formula	symmetry	system	theory	remark	¹⁷⁷Hf A-tensor eigenvalue of smallest magnitude [MHz]	¹⁷⁷Hf principal hyperfine coupling constant (middle by magnitude) [MHz]	¹⁷⁷Hf principal hyperfine coupling constant (largest in magnitude) [MHz]
HfZrO4	Pc	Al on Zr's site next to F on O's site, polar orthorhombic phase, Hf and Zr in alternate (001) planes, charge -1, spin 1/2, on the O site with 1 Hf and 2 Zr at a mean 2.11 Å, about C1 symmetry, nucleus: Hf with 7 O at 2.05 to 2.28 Å, 3.29 Å from the atom with the most spin	HSE06	hardly checked against measurements for such a metal; the isotropic part lacks core polarization	-2.69	-12.7	-14.8
monoclinic hafnia	-	complex of a Sr substitutional on Hf and an O monovacancy (Sr_Hf–V_O), charge +1, spin 1/2, on the O site with 3 Hf at a mean 2.08 Å, about C1 symmetry, nucleus: Hf with 7 O at 2.05 to 2.19 Å, 2.06 Å from the atom with the most spin	HSE06	this charge is never the stable one; the isotropic part lacks core polarization	-23.9	-25.7	-26.6